| compound | functional | per-defect segregation energy [eV] | specific grain-boundary energy [J/m²] | excess volume [Å] |
|---|---|---|---|---|
| Ru(101̄1) GB with O_i at site 1 | PET-MAD (a learned potential) | -1.12 | -0.96 | 0.573 |